formula	space group	case	theory	remark	result
F3 Li3 Mo1 O3	R3	at a pressure of 1.5 GPa	r2SCAN meta-GGA	-	change in volume -2.118 %
Ag1 Cl6 Ta1	R-3	under biaxial strain of +1.5% in the (0001) plane	HSE06 hybrid DFT	-	calculated band gap 3.39 eV
Al3 In1 Se4	Pm-3m	-	SOGGA	-	calculated band gap 0.00 eV
MgBeHg2Te4	I-42m	-	EV93	-	hole mass (harmonic mean over directions) 0.217 m_e
As1 In2 N1	P4/mmm	-	AM05	-	lowest optical phonon at the zone centre (negative if imaginary) -160.3 cm⁻¹
Cs1 H2 I1	Pmmn	under biaxial strain of +1.6% in the (001) plane	MS2	-	calculated band gap 4.86 eV
MgGa2S3Te	P1	-	GGA-PBEsol	-	volume 24.2 Å³ per atom
Al1 Ga1 In2 Se4	P1	-	PET-OMAD-S (machine-learned potential)	-	formation energy -0.51 eV per atom
Cd2 S3 Te2 Zn3	Cm	-	DD-r²SCANH	-	calculated band gap 1.85 eV
Li1 Ni1 Pb1 Sc1	F-43m	-	MACE-MPA-0+D3(BJ) (machine-learned potential)	-	shear modulus (Hill average) 68.62 GPa; Young's modulus (Hill average) 169.5 GPa; elastic constant C11 168.8 GPa; elastic constant C12 75.43 GPa; elastic constant C44 88.82 GPa; Poisson's ratio (Hill average) 0.235
Cs2AuAs	Cmcm	-0.75% biaxial strain in the (001) plane	r2SCAN meta-GGA	-	lowest optical phonon at the zone centre (negative if imaginary) 30.28 cm⁻¹
As1 Be4 Li4 P3	Imm2	-	PET-MAD-S 1.6 (machine-learned potential)	-	bulk modulus 61 GPa
As1 Li1 Ru1 Zr1	F-43m	-	TASK	-	hole mass (harmonic mean over directions) 0.610 m_e
Cd1 K1 P1	P6_3/mmc	-	HSE06 hybrid DFT	without LO-TO splitting	highest zone-center phonon frequency 278 cm⁻¹
Cs2 Ge1 Se1 Te1	P2_1/m	-	GGA-PBEsol	doubtful	mean electronic relative permittivity 6.167; long-wavelength refractive index (mean over directions) 2.483
B1 C1 In2 Ir2 Ni4	I4/mmm	-	GGA-PBEsol	-	density of states within about 0.4 eV of the Fermi level 0.515 states/eV per atom; shear modulus (Hill average) 47.76 GPa; Young's modulus (Hill average) 133.6 GPa; highest zone-centre vibration of the computed cell 859.7 cm⁻¹; energy of mixing from IrNi2InB and IrNi2InC in the P4/mmm structure -0.687 meV/atom; Poisson's ratio (Hill average) 0.398